First-principles data

With r2SCAN+rVV10, we obtain for a neutral Te atom on Si's site in unpassivated, adsorbate-free Si(001) surface, 2×1 (2.36 nm² slab cell) a mean length of the Te atom's bonds to the host (in the second atomic layer) of 2.65 Å and a mean length of the Te atom's bonds to the host (in the sixth atomic layer) of 2.62 Å.